Formula; Symmetry; Case; Theory; Remark; Result
trigonal AgScP2Se6; P-31c, no. 163; I atom occupying a Se lattice site; r2SCAN+rVV10 with HSE06 band edges; further charges may be stable; "(+1/-1) transition level above the valence band 1.11 eV; (+1/-1) transition level below the conduction band 1.27 eV"
δ-UO3; -; Nb atom occupying a U lattice site; HSE06; The perfect crystal gains by a distortion that a defect or a carrier set off in another calculation, so it is probably unstable at 0 K, and these numbers are for the undistorted form; "(+2/+1) double donor level above the valence band 1.03 eV; (+2/+1) double donor level below the conduction band 2.22 eV; (+1/0) donor level above the valence band 1.49 eV; (+1/0) donor level below the conduction band 1.76 eV; (0/-1) acceptor level above the valence band 2.15 eV; (0/-1) acceptor level below the conduction band 1.09 eV"
ZnAlON; Pmc21; N on O's site; r2SCAN with HSE06 band edges; -; "(0/-1) acceptor level above the valence band 1.20 eV; (0/-1) acceptor level below the conduction band 2.24 eV"
1T-ZrS2; P-3m1; Ta on Zr's site; HSE06; -; "(+1/0) donor level above the valence band 1.41 eV; (+1/0) donor level below the conduction band 0.31 eV"